With r²SCAN, we obtain for Zr2Ni2GaBi (I-42d) a zz component of the Zr electric-field-gradient tensor in its principal axis system of 3.03 ×10²¹ V/m², an EFG asymmetry (Zr) of 0.87, an absolute value of the nuclear quadrupole coupling constant of zirconium of 12.9 MHz, a max. NQR freq. (Zr) of 3.49 MHz, a zz component of the Ni electric-field-gradient tensor in its principal axis system of -4.14 ×10²¹ V/m² and an EFG asymmetry (Ni) of 0.94.